{"compound": "mullite-type Bi₂Ga₄O₉", "system": "(100) surface plane, outermost layer Bi, subsurface GaO, from the bulk band edges", "method": "DFT (r2SCAN)", "ionization energy [eV]": 5.44}
{"compound": "BaSrTa₂O₇", "space_group": "Immm, #71", "system": "(100) surface plane, outermost layer BaSrTa₂O₇, subsurface BaSrTa₂O₇, from the bulk band edges", "method": "hybrid DFT (HSE06)", "ionization energy [eV]": 6.24}
{"compound": "ordered In₀.₂₅Ga₀.₇₅Sb", "space_group": "P-43m, #215", "system": "(110) surface plane, outermost layer InGaSb₂, subsurface Ga₂Sb₂, from the bulk band edges", "method": "hybrid DFT (HSE06)", "ionization energy [eV]": 4.75}
{"compound": "ordered BeGeAs₁.₅P₀.₅", "space_group": "C2, #5", "system": "(110) surface plane, outermost layer a half-occupied layer of As, subsurface Be, from the bulk band edges", "method": "DFT (r2SCAN)", "ionization energy [eV]": 4.82}
{"compound": "Ba2MnO3", "space_group": "C2/c", "system": "(010) surface, ending in 2 Ba over 2 O, from the bulk band edges", "method": "r²SCAN+U", "ionization energy [eV]": 2.14}
{"compound": "Mn₂Ga₂S₅", "space_group": "P-3m1, #164", "system": "(0001) surface plane, outermost layer S, subsurface Ga, from the bulk band edges", "method": "r²SCAN+rVV10", "ionization energy [eV]": 4.68}
{"compound": "Ba2MgSi2O7", "space_group": "C2/c", "system": "(010) surface, ending in 2 Ba over 2 O, from the bulk band edges", "method": "hybrid DFT (HSE06)", "ionization energy [eV]": 4.91}
{"compound": "BiTa₃O₉", "space_group": "P2₁/m, #11", "system": "(001) surface plane, outermost layer 2 O, subsurface Bi, from the bulk band edges", "method": "hybrid DFT (HSE06)", "ionization energy [eV]": 7.48}